{"compound": "V3In9Si", "space_group": "No. 194", "method": "PBE", "max. atomic spin moment ms [μB]": 0.000}
{"compound": "Ni3Cu3Sn2", "space_group": "No. 6", "system": "-2% strain applied along the [100] axis", "method": "MACE-MPA-0 (machine-learned potential)", "ΔE vs. the undeformed cell [meV per atom]": 1.719, "σ (uniaxial, tension positive) [GPa]": -1.997}
{"compound": "In2GaP2As", "space_group": "No. 156", "method": "PBEsol", "cell volume per atom [Å³/atom]": 24.5}
{"compound": "zinc-blende GaP", "space_group": "F-43m", "system": "+2.4% biaxial strain in the (001) plane, other dimensions held", "lab value": "unstrained GaP (F-43m): hole mass 0.6 m_e (single value)", "method": "GLLB-SC", "hole eff. mass (directional harmonic avg.) [m0]": 0.207}